## LiNa3Ge8N12 in No. 8
DFT (PBEsol) results
ΔH_mix relative to LiGe2N3 (Cmc21) and NaGe2N3 (Cmc21): 9.726 meV/atom